Task: estimate the LAK on r²SCAN geometries result for an In atom (bonded to 5 O; 3.73 Å from the defect) at interstitial H (charge -1; as H on metal; nearest metals Zn at 1.8 Å, In at 1.9 Å, Zn at 2.4 Å, In at 3.3 Å and Zn at 3.4 Å) in amorphous InGaZnO_x (In/Ga/Zn molar ratio 2/1/2) (remark: such values missed their lab check, which had only other elements; a learned potential made the glass; usually not the lowest form at this charge).
Answer: QCC C_Q for In-115 161 MHz

Task: estimate the DFT-r2SCAN result for hydrogen at an interstitial site (H_i) in Cu in Fm-3m (supercell, N_sites = 108) (remark: not checked against measurements).
Answer: energy gain over off-centre hydrogen on a vacant copper site, with any replaced atom transferred to the bulk 0.87 eV

Task: estimate the PBEsol + Boltzmann transport with a constant mean free path result for BaAlGeF in P4/nmm (r2SCAN structure) (remark: the same calculation in r2SCAN missed its lab check; the mean Hall coefficient's sign depends on the scattering that is assumed; may not be converged; so anisotropic that a polycrystal's value can lie far from the mean; numerically unsure, as it hardly conducts in one direction).
Answer: apparent carrier density 1/(e·abs(⟨RH⟩)) at 295 K 0.340 ×10²² cm⁻³

Task: estimate the DFT-r2SCAN result for interstitial H next to interstitial N in monoclinic HfO2 in P21/c (net spin 1 μB at charge +1 and 0 μB at charge 0, in a metastable form at charge +1) (remark: one charge is never the lowest (negative U); such values missed their lab check).
Answer: effective harmonic phonon energy of the q = +1 potential energy curve in the +1/0 configuration coordinate diagram 23 meV, E_rel (q = 0, from the q = +1 geometry) 1.58 eV, Huang–Rhys factor in charge state 0, starting from the geometry of charge state +1 45, effective harmonic phonon energy of the q = 0 potential energy curve in the +1/0 configuration coordinate diagram 31 meV and emission FWHM at 0 K for electron capture in charge state +1 0.57 eV

Q: What does LAK + Boltzmann transport with a constant mean free path give for Y2Ni12As7 in P-6 (r2SCAN structure) (remark: the same calculation in r2SCAN missed its lab check; so anisotropic that a polycrystal's value can lie far from the mean)?
A: The ordinary low-field Hall coefficient RH for B ∥ a at 295 K (negative for electrons) is 5.85 ×10⁻¹⁰ m³/C, the ordinary Hall coefficient R0 in the low-field limit (T = 295 K, H ∥ c, negative for electrons) is 12.1 ×10⁻¹⁰ m³/C and the directionally averaged low-field Hall coefficient R0 at T = 295 K is 7.92 ×10⁻¹⁰ m³/C.

Q: What does DFT-r2SCAN give for an interstitial O2 molecule in amorphous Ga-Zn oxide (Ga:Zn = 1:1) (charge -1, as a superoxide ion, with O bonded to Zn at 2.14 Å, Ga at 2.17 Å, and O bonded to Zn at 2.04 Å) (remark: a learned potential made the glass)?
A: The d(O–O) is 1.310 angstrom, the maximum harmonic wavenumber ν̃_max of the defect atoms, host held fixed is 1226 cm-1 and the average partial charge of that oxygen from Bader analysis is -0.40 e.

Q: What does rev-vdW-DF2//r²SCAN+rVV10 give for the reaction Cl(g) → Cl(surface) on rearranged form of bare C54-TiSi2(001), after adsorbing 3.8 Cl per nm² (periodic surface cell, 1.57 nm² in area) (remark: not checked against measurements; a rebuilt layer, which a real surface needn't reach)?
A: The avg. reaction energy, zero to current coverage is -4.09 eV.

Q: What does scalar-relativistic r²SCAN give for the isolated neutral K–Tc diatomic system (lowest-energy state found, μ > 0 for Tc(δ+) polarity)?
A: The dipole moment μ at an interatomic distance of 0.6 Å is 0.54 D, the dipole moment μ at an interatomic distance of 0.7 Å is 1.68 D, the dipole moment μ at an interatomic distance of 0.8 Å is 3.45 D, the dipole moment μ at an interatomic distance of 0.9 Å is 2.70 D, the dipole moment μ at an interatomic distance of 1 Å is 1.03 D and the dipole moment μ at an interatomic distance of 1.1 Å is 0.80 D.

Q: What does DFT-r2SCAN give for interstitial Ar in Mo in Im-3m (most stable site, Ar next to 4 Mo)?
A: The energy quantum of the softest of the three localised argon vibrations with the host held fixed is 38 meV, the energy quantum of the second-highest of the three localised argon vibrations with the host held fixed is 51 meV and the highest vibrational mode energy ħω of Ar (host atoms fixed) is 51 meV.

Task: estimate the LAK on r²SCAN geometries result for an O atom (bonded to 3 In and 1 Zn; 3.91 Å from the defect) at interstitial H (charge -1; as a hydroxyl; nearest metals In at 2.6 Å, In at 2.7 Å, In at 2.8 Å, In at 2.8 Å and Zn at 3.1 Å) in amorphous InGaZnO_x (In/Ga/Zn molar ratio 4/2/3) (remark: such values missed their lab check; a learned potential made the glass; it may ionize in a larger cell; metals trap two of the electrons, and in HSE06 such forms are almost never as stable as charge +1; includes a lasting rearrangement of the glass; the sign means little, as η is near 1).
Answer: nuclear quadrupole coupling constant C_Q of ¹⁷O 2.24 MHz

Q: What does DFT-PBEsol give for a SrTiO3–CaHfO3 perovskite superlattice with (001) orientation (1 and 1 cation planes in turn, stress-free, space group Pc, pseudocubic axes a ≤ b, single domain at 0 K and fixed strain) (remark: the same calculation in r2SCAN+rVV10 missed its lab check; the cell is polar, so this may be a frozen ferroelectric's response; omits the quantum motion that keeps real SrTiO3 non-polar)?
A: The dielectric constant perpendicular to the layers from a finite difference between ±1 MV/cm is 65.2, the polarization induced by 1 MV/cm (normal to the layers, in the stiffer sense) is 5.41 μC/cm², the energy density stored at 1 MV/cm (normal to the layers, in the stiffer sense) is 2.65 J/cm³, the polarization induced by 1 MV/cm (normal to the layers, in the softer sense) is 5.96 μC/cm² and the energy density stored at 1 MV/cm (normal to the layers, in the softer sense) is 3.04 J/cm³.

Task: estimate the r²SCAN+rVV10 result for the band of the antisymmetric C-H stretch of CH3 bonded to N (the higher in wavenumber of 2 such; 3 modes per cell) at the reacting site after the step Si-H* + Hf(NMe2)4 → Si-Hf(NMe2)3* + HNMe2 on hydrogen-covered (100) face of Si0.5Ge0.5 (2×1 phase, one H bound to each dimer atom) (computational cell 1.2 nm² in area) (remark: one random arrangement of the alloy; the product may have lower forms).
Answer: min. harmonic freq. in the band 3080 cm-1 and harmonic vibrational frequency of the band's highest mode 3085 cm-1

Q: What does LAK on r²SCAN geometries give for Ti-doped β-Ga2O3 (C2/m, 4.17% of Ga sites substituted, 1.6×10²¹ cm⁻³) (ordered neutral dopants, site CN = 6 (O neighbors), undoped-host lattice (r2SCAN), site sym. m, w/o SOC) (remark: not checked against measurements; dopant states pin the Fermi level, so the carrier count is an estimate)?
A: The change in energy on doping of the lowest component of the split majority-spin conduction band edge is 0.103 eV, the spectral weight of the lowest CBM-derived majority-spin level is 81 %, the shift of the second-lowest majority-spin component of the split CBM relative to the undoped CBM is 0.224 eV and the spectral weight of the second-lowest level into which the conduction band edge splits (majority spin) is 16 %.

Task: estimate the B2GP-PLYP-D3(BJ)//ωB97X-D3(BJ) result for gaseous AsCl2 (name: arsenic dichloride) (remark: not checked against measurements; a ground state's spin is unsure).
Answer: adiabatic electron affinity 1.70 eV and VDE (anion) 1.84 eV

Q: What does r²SCAN+rVV10 give for the reaction SiMe(NMe2)3 → SiMe(NMe2)2* + NMe2* (SiMe(NMe2)3 = tris(dimethylamino)(methyl)silane) on clean TiN(100) (1.16 nm² of surface per supercell) (remark: this method missed its lab check on barriers)?
A: The transition-state energy relative to the adsorbed state is 0.61 eV and the ΔETS (vs. separated reactants) is -0.70 eV.

Q: What does DFT-r2SCAN give for interstitial F in B-Ta2O5 in C2/c (remark: the spin is unsure; a lower state may be missing; the guest may have taken a host atom's site)?
A: The number of unpaired electrons in the +3 charge state is 0.0, the number of unpaired electrons in the +2 charge state is 1, the number of unpaired electrons in the +1 charge state is 0.0 and the F local moment for q = +2 (PAW sphere) is 0.00 Bohr magnetons.

Q: What does rev-vdW-DF2 give for CH2C(ads) on the mixed Sc–Si termination of ScSi(010) (unit cell edges c < a < b)?
A: The nearest-neighbour C_ads–Si_surf distance is 1.88 angstrom, the nearest-neighbour C_ads–Sc_surf distance is 2.31 angstrom, the nearest-neighbour H_ads–Sc_surf distance is 2.19 angstrom, the C–C bond length in the adsorbate is 1.48 angstrom and the longest C-H bond length in the adsorbate is 1.14 angstrom.

Q: What does r²SCAN-D4//ωB97X-D3(BJ) give for the reactant complex of the gas-phase oxidative addition MoCl4 + N2H4 → Mo(NH2)2Cl4 (triplet) (remark: not checked against measurements)?
A: The enthalpy relative to the separated reactants at 298 K is -116.3 kJ/mol.

Q: What does DFT-HSE06 give for As on Zr's site in HfZrO4 in Cmmm (with the pure elements as reservoirs) (remark: a hybrid suits this metal reservoir poorly; not checked against measurements)?
A: The ΔHf (EF = E_VBM + Eg/2) is 8.29 eV, the most stable charge state with the Fermi level at midgap is 1 e, the E_f(q = +1, EF = E_VBM) is 5.63 eV and the E_f(q = -1, EF = E_VBM) is 11.21 eV.

Task: estimate the DFT-HSE06 result for As on O's site in tetragonal PbTiO3 in P4mm (on the 1b site with 1 Ti neighbours at a mean 1.76 Å, with the pure elements as reservoirs) (remark: an unsure finite-size correction; not checked against measurements).
Answer: E_f(q = +5, EF = E_VBM) -0.90 eV

Task: estimate the HSE06 on r²SCAN geometries result for an O atom (bonded to 2 In, 1 Ga and 1 Zn; 3.75 Å from the defect) at an O vacancy holding one H (charge +1; as H on metal; the missing O was bonded to 1 In, 1 Ga and 1 Zn; nearest metals In at 1.9 Å, Ga at 2.3 Å, Zn at 2.4 Å, In at 2.8 Å and In at 3.4 Å) in InGaZnO4 in the amorphous state (remark: such values missed their lab check; a learned potential made the glass).
Answer: nuclear quadrupole coupling constant C_Q of ¹⁷O -1.91 MHz

Q: What does DFT-r2SCAN give for a Ga atom (with a share of the trapped electrons; neighbours O at 1.90, 1.92 and 1.93 Å; nearest metal Ga at 2.57 Å; 1.55 Å from the defect) at an O vacancy (charge 0; the missing O was bonded to 2 Ga and 1 Zn; nearest metals Ga at 1.5 Å, Ga at 1.8 Å, Zn at 2.7 Å, Ga at 3.4 Å and Zn at 3.5 Å) in amorphous InGaZnO_x (In/Ga/Zn molar ratio 1/3/2) (remark: such values missed their lab check; a learned potential made the glass)?
A: The C_Q(⁷¹Ga) is -15.1 MHz and the quadrupolar asymmetry parameter ηQ is 0.48.

Task: estimate the optB88-vdW//r²SCAN+rVV10 result for the reaction Hacac → acac* + H* (by O-H scission; Hacac = acetylacetone (enol)) on bare Pt(111) (1.07 nm² cell) (remark: r2SCAN+rVV10 missed its lab check on barriers; its electronic state is in doubt).
Answer: transition-state energy relative to the adsorbed state 0.62 eV and ΔETS (vs. separated reactants) -0.50 eV

Q: What does HSE06 on r²SCAN+rVV10 geometries give for monoclinic (P21/c) Hf0.5Zr0.5O2 with Al on 6.25% of the cation sites and Ta on 6.25% of the cation sites (stress-free, one quasi-random Hf14Zr14Al2Ta2O64 cell) (remark: not checked against measurements)?
A: The relative energy (polar Pca2_1 phase = 0) is -66.3 meV per formula unit.

Q: What does PBE0-D3(BJ)/SMD//B3LYP-D4 give for F⁻-induced Si–C bond scission in SiF3–CH3 (low-k SiCOH cluster model) in aqueous solution (with 2 extra explicit water molecules and 1 M etchant, via an associative route) (remark: this method missed its lab check)?
A: The Gibbs free energy barrier at 25 °C (largest rise from the reactants or any preceding minimum) is 125.7 kJ/mol and the log10 of the per-bond transition state theory rate in s⁻¹ at 25 °C in 1 M etchant is -9.2.

Q: What does transition-state theory on r²SCAN+rVV10 give for the reaction Si-N + H2O → Si-OH + H-N of one molecule with one Si-N bond in amorphous Si4O5N2 (at one 1.75 Å bond picked for a low transition state, with the attacked Si bonded to 2 O and 2 N, and the leaving N to 3 Si at angles of 115° and 129° to the bond) (remark: not checked against measurements; a learned potential made the glass; the attacked bond doesn't fully break; no tunnelling or back reaction)?
A: The log10 of the pre-exponential factor in s⁻¹ at 900 °C, including the zero-point contribution is 13.0.

Q: What does r²SCAN+rVV10 give for Ca-substituted polar orthorhombic HfO2 with Ca on 3.12% of cation sites and 1.56% of the O sites vacant to compensate it (zero external stress, single Hf31CaO63 SQS cell, lowest-lying free (unconstrained) switching path found, 32-f.u. cell)?
A: The transition-state volume per cation is 33.03 Å^3 and the computed energy band gap (at the transition state) is 4.19 eV.

Task: estimate the r²SCAN ΔSCF result for an oxygen vacancy defect (VO) in N2OSi2 in Cmc2_1 (charge -2, atom: Si with 3 N at 1.77 to 2.10 Å and 2 Si at 2.37 to 2.41 Å, 1.2 Å from the defect) (remark: such values missed their lab check; the frozen core may make Si's shifts 10 to 20% too large).
Answer: Si 2p core-electron binding energy shift (ΔCEBE) relative to the pristine lattice -3.35 eV, initial-state term of ΔEB(Si 2p) (defective minus perfect crystal) -2.44 eV and final-state term of the Si 2p CLS (referenced to the defect-free bulk) -0.91 eV

Task: estimate the PBE0-D3(BJ)//ωB97X-D3(BJ) result for the gas-phase dissociative ionization e⁻ + SiH2MeCl → SiHMeCl⁺ + H + 2 e⁻ (remark: not checked against measurements).
Answer: thermochemical reaction threshold ΔE(0 K) 11.03 eV

Task: estimate the DFT-PBEsol result for rutile TiO2 ((110) film strained 50% of the way to the lattice of WO2, space group Imma, the ideal rutile cell's axes a ≤ b, single domain at 0 K and fixed strain) (remark: the same calculation in r2SCAN+rVV10 missed its lab check; undoped rutile TiO2 comes out much too soft).
Answer: out-of-plane εr between E = −1 and +1 MV/cm 105, out-of-plane induced polarization at 1 MV/cm 9.18 μC/cm2 and capacitive energy density at 1 MV/cm (E ⊥ film plane) 4.39 J/cm³

Task: estimate the DFT-HSE06 result for an O vacancy near the interface of SiO2 on Si(001) under 1.5% biaxial tension (d = 2.7 Å from interface 1 into a-SiO2, local coordination 2 × Si) (remark: one site in one model; this method missed its lab check).
Answer: a_iso (29Si, atom with the most spin, q = +1) -774.8 MHz

Q: What does DFT-r2SCAN give for the (111) coherent twin boundary with a cation twin plane in CHf in Fm-3m (remark: rough)?
A: The excess volume per unit fault area, ΔV/A is 0.01 angstrom.